{"compound": "ScTiSb", "space_group": "No. 189", "method": "r²SCAN+rVV10", "largest atom-resolved magnetic moment [μB]": 1.02, "μ0M [T]": 0.00, "absolute value of the spin polarization at EF [%]": 0.00, "min(E_non-FM) − EFM [meV per magnetic atom]": -37}
{"compound": "Ta8Mo4AsS23", "space_group": "No. 8", "method": "DFT-r2SCAN", "largest atom-resolved magnetic moment [μB]": 0.54, "μ0M [T]": 0.00, "absolute value of the spin polarization at EF [%]": 0.00, "min(E_non-FM) − EFM [meV per magnetic atom]": -28}
{"compound": "sarcopside-type Ni3(PO4)2", "method": "r²SCAN+U", "remark": "the magnetic order is undecided", "largest atom-resolved magnetic moment [μB]": 1.72, "μ0M [T]": 0.17, "min(E_non-FM) − EFM [meV per magnetic atom]": -5}
{"compound": "Hf3AuGa", "space_group": "Pmn21", "method": "DFT-r2SCAN", "largest atom-resolved magnetic moment [μB]": 0.04, "μ0M [T]": 0.02, "absolute value of the spin polarization at EF [%]": 5}
{"compound": "NbVPt4", "space_group": "Pmmm", "method": "r²SCAN+rVV10", "largest atom-resolved magnetic moment [μB]": 1.20, "μ0M [T]": 0.00, "absolute value of the spin polarization at EF [%]": 0.00, "min(E_non-FM) − EFM [meV per magnetic atom]": -77}
{"compound": "Sc2Ti2N3", "space_group": "No. 12", "method": "DFT-r2SCAN", "largest atom-resolved magnetic moment [μB]": 0.32, "μ0M [T]": 0.16, "absolute value of the spin polarization at EF [%]": 30, "min(E_non-FM) − EFM [meV per magnetic atom]": 12.5}
{"compound": "HfFePt2", "space_group": "I4/mmm", "method": "DFT-r2SCAN", "largest atom-resolved magnetic moment [μB]": 2.98, "μ0M [T]": 0.53, "absolute value of the spin polarization at EF [%]": 26, "min(E_non-FM) − EFM [meV per magnetic atom]": 103}
{"compound": "TiF6", "space_group": "No. 12", "method": "r²SCAN+rVV10", "largest atom-resolved magnetic moment [μB]": 0.46, "μ0M [T]": 0.27}